DFT results

When a two-atom system of uncharged K and Cd in free space (lowest electronic state obtained, classical binary collision, repulsive part of the potential only, potassium on cadmium at rest, incident energy in the lab frame) is calculated with scalar-relativistic r²SCAN (remark: not checked against measurements), the nuclear stopping cross section (at 135 eV) is 223 eV Å², the nuclear stopping cross section (at 404 eV) is 396 eV Å², the nuclear stopping cross section (at 1348 eV) is 705 eV Å² and the nuclear stopping cross section (at 4043 eV) is 1050 eV Å². We ran transition-state theory on rev-vdW-DF2//r²SCAN+rVV10 on bis(cyclopentadienyl)dimethylhafnium adsorbed on a full inhibitor layer of (dimethylamino)trimethylsilane (bound by SiMe3(NMe2) → SiC5H14N* + ½ H2; 2.0 per nm²) on bare W(110) surface (A = 1.48 nm², P = 10 Pa) (remark: not checked against measurements; with estimated vibrations) and found that its log10 of the equilibrium fractional coverage by the intact molecule, ignoring reactions (250 °C) is -9.3. When a surface O atom (bonded to 2 Al, and to Hf of the adsorbate; 0.2 Å above the adsorbate-free surface's top heavy atom; one of 2 alike) beside intact adsorbed HfCl4 on bare non-crystalline Al₂O₃ (at a coverage of 0.90/nm²) is calculated with HSE06 ΔSCF on r²SCAN+rVV10 geometries (remark: its lab check passed, but had no case like this; one small patch, and a learned potential made the glass; at best metastable, as a reacted form is lower), the core-level O 1s binding energy (from the vacuum level of the adsorbate-free surface, calibrated to one measured line) is 536.77 eV and the core-level O 1s binding-energy shift (relative to the substrate's own line) is -0.06 eV. We ran ωB97X-D3(BJ) on gaseous HfH2⁺ (doublet, cation of: hafnium dihydride) and found that its Hirshfeld charge on the Hf atom is 1.20 e, its Hirshfeld charge on each H atom is -0.10 e, its Hirshfeld spin population on the Hf atom is 0.98 and its Hirshfeld spin population on each H atom is 0.01. We ran ωB97M-V//ωB97X-D3(BJ) on the gas-phase dissociation AlH2(NMe3)⁻ → AlH(NMe3) + H⁻ (remark: not checked against measurements) and found that its dissociation energy at 0 K is 1.98 eV. When bcc Mo(111) with a single Cl adatom per supercell (surface cell area 155 Å²) is calculated with r²SCAN + Boltzmann transport (remark: this method missed its lab check), the diffuseness 1 - p of electron scattering (share of drift momentum lost, 0 if specular) is 0.961, the added resistivity times thickness per surface of a thick film is 11.10 μΩ cm nm, the diffuse-scattering cross-section per defect is 0.7 Å² and the rise in resistivity times thickness over the clean surface's, scaled to one defect per nm² is 0.08 μΩ cm nm. We ran PBE0-D3(BJ)//ωB97X-D3(BJ) on the gas-phase ion-pair formation e⁻ + NHtBu → (CH3)2CNH⁺ + CH3⁻ + e⁻ (parent molecule: tert-butylaminyl radical) (remark: not checked against measurements) and found that its thermochemical threshold energy at 0 K is 9.62 eV. When the reaction AsH3 → AsH2* + H* (opening one of the surface's Si-Si bonds) on H-terminated Si(100)-(2×1), one H per surface dimer atom (1.18 nm² surface unit cell) is calculated with r²SCAN+rVV10 (remark: this method missed its lab check on barriers), the activation barrier (from the adsorbed state) is 1.78 eV and the transition-state energy (relative to the separated reactants) is 1.58 eV. We ran rev-vdW-DF2//r²SCAN+rVV10 on the reaction GeH4(g) → GeH3* + H* (dissociative adsorption) at the two atoms of one dimer (bare Ge and bare Ge) on clean 2×1 surface of pseudomorphic Ge₀.₈₇₅Sn₀.₁₂₅(001) with the Ge in-plane lattice parameter (in-plane strain −1.9%) (surface cell area 2.56 nm²) (remark: not checked against measurements; one random arrangement of the alloy) and found that its adsorption energy before reaction (negative if bound) is -0.30 eV and its reaction energy (from the separated reactants to the product) is -1.27 eV. We ran ωB97M-V//ωB97X-D3(BJ) on gaseous tBuOH (name: tert-butanol) and found that its O 2p share of the orbital emptied by vertical ionization is 61 %, its C 2p share of the orbital emptied by vertical ionization is 30 %, its H 1s share of the orbital emptied by vertical ionization is 5 % and its root-mean-square radius of the orbital emptied by vertical ionization is 1.5 Å. When HO₂⁻-induced Si–Ge scission in Si(GeH₃)(OH)₂-GeH₃ (a cluster mimicking SiGe) in aqueous medium via a pathway that preserves the reagent's O–O bond (3 additional explicit H₂O, etchant at 1 mol L⁻¹, associative reaction path) is calculated with B3LYP-D4/C-PCM (remark: this method missed its lab check; ωB97M-V's barriers for Ge and SiGe are far above those from measured etch rates), the Gibbs energy rise at 25 °C (between the two points that set ωB97M-V's barrier) is 51.7 kJ/mol. We ran scalar-relativistic Hartree-Fock on an isolated pair of neutral Ne and Fe atoms (lowest electronic state found, relative to the separate atoms) (remark: not checked against measurements) and found that its interaction energy (2.8 Å apart) is 0.215 eV. When the Ge(Sn) defect in rutile SnO₂ is calculated with r2SCAN, the distance from the Ge atom to its nearest neighbour, O (charge +1) is 1.87 Å and the displacement of the Ge atom from the lattice site (charge +1) is 0.11 Å. We ran optB88-vdW//rev-vdW-DF2 on the surface reaction CH₃N(C)CHC_ads → CH₃NC_ads + CHC_ads over Ni(111) (remark: not checked against measurements) and found that its reaction energy (each species adsorbed separately) is -0.01 eV. When the Co(Zn) defect in ZnInGaO₄ [R3m] is calculated with DD-RSH-CAM (remark: the carriers may be the host's own; a charge may not be stable; this method missed its lab check), the highest stable charge is 3 e. We ran RPBE//rev-vdW-DF2 on the reaction OBO* → BO* + O* on Ir(111) and found that its activation barrier from the adsorbed reactant is 1.62 eV. When H on Sb's site in AlSb [F-43m] (charge -2, H relaxed off the site, like an interstitial beside a vacancy, no free-carrier scattering, 1e20 defects/cm³) is calculated with HSE06 (partly with r²SCAN force constants) + T-matrix and Boltzmann transport (remark: the same calculation in r2SCAN missed its lab check on dopants that give free carriers; the defect's scattering is probably a little low; from a small supercell, whose images affect the defect strongly; rough, as an atom is too loosely held to be harmonic), the reduction of the lattice thermal conductivity at 300 K is 89 % and the added thermal resistivity at 300 K is 120 m K/kW. When wurtzite Zn₀.₆₇Mg₀.₃₃O with aluminum substituted on 4.17% of cation sites and a compensating cation-vacancy concentration of 2.08% of cation sites (fully relaxed, single Zn₂₉Mg₁₆Al₂O₄₈ SQS) is calculated with HSE06 (remark: the same calculation in r2SCAN+rVV10 missed its lab check), the optical permittivity perpendicular to c is 3.26 and the optical permittivity along c is 3.31. We ran r²SCAN-D4/SMD//B3LYP-D4 on the aqueous InCl₂(H₂O)-SbH₂ + H₃PO₄ reaction (In–Sb cleavage, InSb cluster model) (extra explicit waters: 3, etchant: 1 M, path: new group binds to the metal first) (remark: this method missed its lab check; the metal has fewer neighbors than in many solids, so may react far more easily than its film; the metal may hold too few waters; ωB97M-V's barriers on metals are below measured ones) and found that its Gibbs energy barrier at 25 °C (largest rise from the reactants or any minimum reached first) is 99.0 kJ/mol and its log10 of the Eyring rate per bond in s⁻¹ (25 °C, 1 mol/L of etchant) is -4.5. When a polar Pca2_1 HfO₂(001) slab between the Mo faces of two MoN(0001) electrodes shorted together (8 cation planes thick, NiAs-type MoN strained to fit the film, abrupt single-domain model, polarization counted from cubic fluorite, at the interface that the polarization points toward) is calculated with r²SCAN+rVV10 (remark: not checked against measurements; the electrode is strained by up to 5.7%), the areal density of contacts from the film's O to the electrode's Mo is 10.2 per nm², the shortest length of contacts from the film's O to the electrode's Mo is 2.08 Å, the mean length of contacts from the film's O to the electrode's Mo is 2.17 Å, the areal density of contacts from the film's Hf to the electrode's Mo is 26.7 per nm², the shortest length of contacts from the film's Hf to the electrode's Mo is 2.77 Å and the mean length of contacts from the film's Hf to the electrode's Mo is 3.21 Å. When the O(C)–Ge(C) complex in cubic diamond (C) (charge 0, atom: Ge with 1 O at 1.76 Å and 4 C at 1.78 to 2.27 Å, part of the defect) is calculated with PBEsol ΔSCF on r²SCAN geometries (remark: such values missed their lab check), the core-level Ge 2p binding-energy shift (relative to Ge on C's site at charge 0) is 0.30 eV. When the gas-phase dissociation Ru(Me-amd)2(CO)2 → Ru(Me-amd)(CO)2 + Me-amd (Me-amd: N,N'-dimethylacetamidinato) is calculated with PBE0-D3(BJ)//ωB97X-D3(BJ) (remark: not checked against measurements), the bond dissociation energy at 0 K is 2.96 eV. We ran r2SCAN on a Zn atom (bonded to 4 O; 2.86 Å from the defect) at an O vacancy (charge 0; the missing O was bonded to 1 In, 1 Ga and 2 Zn; nearest metals Ga at 1.7 Å, In at 1.9 Å, Zn at 2.4 Å, Zn at 2.9 Å and Zn at 2.9 Å) in amorphous oxide with a metal composition of In:Ga:Zn = 3:1:2 (remark: such values missed their lab check; a learned potential made the glass; includes a lasting rearrangement of the glass) and found that its quadrupole coupling C_Q of ⁶⁷Zn is -18.5 MHz and its field-gradient asymmetry η is 0.74. We ran r²SCAN+rVV10 on rescaled rev-vdW-DF2 geometries on the CoAl(110) slab with one Ta atom substituted at the Co site 2.1 Å below its Al/Co-terminated surface (remark: the same calculation in rev-vdW-DF2 missed its lab check on pure metals; the slab may have a lower magnetic state) and found that its substitution energy (Ta taken from solid Ta, Co returned to ferromagnetic solid Co) is 1.39 eV.